Calculated properties

* *RuH2(PF3)2 → *RuH(PF3)2 + *H on the Al/Ru-terminated RuAl(110) facet: harmonic transition-state theory on optB88-vdW//rev-vdW-DF2 (remark: the same calculation in rev-vdW-DF2 missed its lab check on barriers) lg(k_rev/s⁻¹) at 300 °C, site-normalised, unit coverages 9.6
* the reaction Ir(EtCp)(chd)* + O* → Ir(chd)* + cyclo[C(CH2CH3)(O)CHCHCHCH]* on Ir(211), chd: 1,3-cyclohexadiene: harmonic transition-state theory on RPBE//rev-vdW-DF2 (remark: a much lower path may exist; only an estimate, as no saddle converged) lg(k_rev/s⁻¹) at 300 °C, site-normalised, unit coverages -24.2
* transfer of one nitrogen atom from N2O* to the surface, leaving NO*, on Mo(110) initially covered with 2.3 EtCp groups/nm², slab cell with a surface area of 1.75 nm²: harmonic transition-state theory on rev-vdW-DF2 (remark: this method missed its lab check on clean surfaces' barriers) lg(k_rev/s⁻¹) at 300 °C, site-normalised, unit coverages -6.3, decadic logarithm of the reactive sticking coefficient at 300 °C in the absence of blocking by the layer 0.0
* AlClI2(a) → AlI2(a) + Cl(a) on the Al-terminated (100) face of NiAl: harmonic transition-state theory on rev-vdW-DF2 (remark: this method missed its lab check on barriers; an adsorbate has partly split) lg(k_rev/s⁻¹) at 300 °C, site-normalised, unit coverages 8.9
* surface reaction cyclo[CH(SiCl)CHCHCHCH]* -> cyclo[CH(Si)CHCHCHCH]* + Cl* on mixed Ni–Si-terminated NiSi(010) (cell setting with b < a < c): harmonic transition-state theory on r2SCAN+rVV10//rev-vdW-DF2 (remark: the same calculation in rev-vdW-DF2 missed its lab check on barriers) lg(k_rev/s⁻¹) at 300 °C, site-normalised, unit coverages 8.3
* reaction Ir(cyclo[CCHCHCHCH])* → Ir* + cyclo[CCHCHCHCH]* on Si-terminated IrSi(011) (axes b < a < c) precovered with 15.3 Si per nm², slab cell with a surface area of 1.57 nm²: harmonic transition-state theory on optB88-vdW//rev-vdW-DF2 (remark: the same calculation in rev-vdW-DF2 missed its lab check on clean surfaces' barriers; the surface itself rearranges; an adsorbed state may be short-lived; the saddle has no imaginary mode on a rigid slab; the layer is metastable) lg(k_rev/s⁻¹) at 300 °C, site-normalised, unit coverages -1.2
* SiH3Cl(a) → SiH3(a) + Cl(a) on Si-terminated t-MoSi2(112) predosed to a coverage of 6.5 Br atoms/nm², slab cell with a surface area of 1.24 nm²: harmonic transition-state theory on rev-vdW-DF2 (remark: this method missed its lab check on clean surfaces' barriers; the surface itself rearranges; the layer rearranges into a higher form than its reference, and a lower one may exist; the layer has a lower arrangement that the search missed; the barrier may be too high, as the path starts above the reactants' lowest state) lg(k_rev/s⁻¹) at 300 °C, site-normalised, unit coverages -3.6
* reaction RhO(Cp)* → Rh(Cp)* + O* on Rh(100): harmonic transition-state theory on r2SCAN+rVV10//rev-vdW-DF2 (remark: the same calculation in rev-vdW-DF2 missed its lab check on barriers; the barrier may be far too high, as the path may not begin at the reactant's lowest pose) lg(k_rev/s⁻¹) at 300 °C, site-normalised, unit coverages 7.1
* reaction Ru(EtCp)(dmpd)* + O* → Ru(EtCp)* + CH3C(CH2)CHC(CH2)(CH3)O* on Ru(10-15), dmpd: 2,4-dimethylpentadienyl: harmonic transition-state theory on rev-vdW-DF2 (remark: this method missed its lab check on barriers; an adsorbate's ring lies on the surface, and has nearly left its metal; the saddle is only one stage's, and another may be higher; a lower path, on which other bonds change too, may exist; the barrier may be far too high, as the path may not begin at the reactant's lowest pose; DFT didn't follow the whole path) lg(k_rev/s⁻¹) at 300 °C, site-normalised, unit coverages -21.6